First-principles data

Q: What does DFT-r2SCAN give for a two-dimensional (2D) nanosheet of HfSnO3?
A: The calculated band gap is 4.0 eV.

Q: What does DFT-PBE give for a sheet of InGa5S6?
A: The calculated band gap is 2.2 eV.